[optB88-vdW//r2SCAN+rVV10] bare NiAl(110), reaction MoO2Cl2 → MoO2Cl* + Cl* at a full inhibitor layer of butanethiol (bound by BuSH → C4H9S* + ½ H2; 6.5 per nm²), 0.92 nm² cell (remark: not checked against measurements; a product has no bond to the surface, and might desorb; includes a rearrangement of the surface; the inhibitors move aside, over an unknown barrier): reaction energy (from the separated reactants to the adsorbed products) = -1.02 eV
[rev-vdW-DF2//r2SCAN+rVV10] bare TiN(100), reaction Ru(tmm)(CO)3 → Ru(tmm)(CO)2* + CO* (Ru(tmm)(CO)3 = tricarbonyl(trimethylenemethane)ruthenium) at a full inhibitor layer of 1,3-dimethylimidazol-2-ylidene (bound by IMe → C5H7N2* + ½ H2; 3.4 per nm²), less one molecule per cell,, 1.78 nm² cell (remark: not checked against measurements; its electronic state is in doubt): reaction energy (from the separated reactants to the adsorbed products) = -0.02 eV
[r2SCAN+rVV10] a-MoO3 with 4.1 OH/nm² (Mo native oxide model), reaction O-H* + MoCl5 → O-MoCl4* + HCl at a full inhibitor layer of pyridine (bound by pyridine → C5H4N* + H*; 2.0 per nm²), less one molecule per cell,, 1.46 nm² supercell (remark: not checked against measurements; a structure isn't fully relaxed; its electronic state is in doubt; one patch of a glass that a learned potential made): reaction energy (from the separated reactants to the adsorbed products) = -1.42 eV
[ωB97M-V//r2SCAN+rVV10] bare amorphous HfO2 substrate, reaction Ru(PhEt)(Et-chd) → Ru(PhEt)* + Et-chd (Ru(PhEt)(Et-chd) = (1-ethyl-1,4-cyclohexadiene)(ethylbenzene)ruthenium), 1.19 nm² supercell (remark: not checked against measurements; one patch of a glass that a learned potential made): reaction energy (from the separated reactants to the adsorbed products) = -1.53 eV, reaction energy (from the separated reactants to the separated products) = -0.51 eV, desorption energy of the gaseous product = 1.01 eV